Simulation summary

## freestanding (100)-oriented monoclinic Hf0.5Zr0.5O2 (P21/c) thin film with a thickness of 6 cation layers, layer-by-layer Hf/Zr alternation, 1 O-to-NH substitution(s) per surface in a 27 Å² cell
r²SCAN+rVV10 results
remark: not checked against measurements
mean cation Bader charge in cation layer 1 (counted from the surface, mean of both faces): 2.52 e
mean cation Bader charge in cation layer 2 (counted from the surface, mean of both faces): 2.61 e
mean cation Bader charge in cation layer 3 (counted from the surface, mean of both faces): 2.66 e

## freestanding (111)-oriented HfO2 thin film 5 cation layers thick, cut from the ferroelectric orthorhombic Pca2_1 phase, polar axis c, in-plane lattice relaxed, with areas as cut, with 1 × (OH⁻ added on the positive face and H⁺ added on the negative face) per 45 Å² cell
r²SCAN+rVV10 results
remark: not checked against measurements
mean cation Bader charge in cation layer 1 (counted from the polarization's positive face): 2.64 e
mean cation Bader charge in cation layer 2 (counted from the polarization's positive face): 2.66 e
mean cation Bader charge in cation layer 3 (counted from the polarization's positive face): 2.66 e
mean cation Bader charge in cation layer 4 (counted from the polarization's positive face): 2.66 e
mean cation Bader charge in cation layer 5 (counted from the polarization's positive face): 2.63 e

## free-standing wurtzite (P6_3mc) AlN(11-20) slab with 3 cation layers, clean surface
r²SCAN+rVV10 results
remark: not checked against measurements
mean cation Bader charge in cation layer 1 (counted from the surface, mean of both faces): 2.34 e
mean cation Bader charge in cation layer 2 (counted from the surface, mean of both faces): 2.42 e

## freestanding (100)-oriented ZrO2 thin film 6 cation layers thick, cut from the ferroelectric orthorhombic Pca2_1 phase, polar axis along c, 1 HCl adsorbed on each surface per 26 Å² cell
r²SCAN+rVV10 results
remark: not checked against measurements
mean cation Bader charge in cation layer 1 (counted from the surface, mean of both faces): 2.62 e
mean cation Bader charge in cation layer 2 (counted from the surface, mean of both faces): 2.67 e
mean cation Bader charge in cation layer 3 (counted from the surface, mean of both faces): 2.68 e

## free-standing α-Al2O3(11-20) thin film (corundum, R-3c, 6 cation layers), indexed with a = 4.8 Å, b = 4.8 Å, c = 13.0 Å, coverage of 2 HCl per 36 Å² on each surface
r²SCAN+rVV10 results
remark: not checked against measurements
mean cation Bader charge in cation layer 1 (counted from the surface, mean of both faces): 2.51 e
mean cation Bader charge in cation layer 2 (counted from the surface, mean of both faces): 2.52 e
mean cation Bader charge in cation layer 3 (counted from the surface, mean of both faces): 2.52 e

## free-standing GeO2(110) thin film (rutile, P42/mnm, 4 cation layers), 2×1 slab model with a 36 Å² cross section, 4 H2O added to each of its two faces
r²SCAN+rVV10 results
remark: not checked against measurements
mean cation Bader charge in cation layer 1 (counted from the surface, mean of both faces): 2.58 e
mean cation Bader charge in cation layer 2 (counted from the surface, mean of both faces): 2.59 e

## I41/amd TiO2 (anatase) as a freestanding (112) slab 6 cation layers thick, HF uptake: 1 per 29 Å² per face
r²SCAN+rVV10 results
remark: not checked against measurements
mean cation Bader charge in cation layer 1 (counted from the surface, mean of both faces): 2.32 e
mean cation Bader charge in cation layer 2 (counted from the surface, mean of both faces): 2.35 e
mean cation Bader charge in cation layer 3 (counted from the surface, mean of both faces): 2.36 e

## free-standing α-Ga2O3(01-12) thin film (corundum, R-3c, 8 cation layers), indexed with a = 5.0 Å, b = 5.0 Å, c = 13.4 Å, coverage of 3 H2O per 27 Å² on each surface
r²SCAN+rVV10 results
remark: not checked against measurements
mean cation Bader charge in cation layer 1 (counted from the surface, mean of both faces): 1.98 e
mean cation Bader charge in cation layer 2 (counted from the surface, mean of both faces): 1.98 e
mean cation Bader charge in cation layer 3 (counted from the surface, mean of both faces): 1.98 e
mean cation Bader charge in cation layer 4 (counted from the surface, mean of both faces): 1.98 e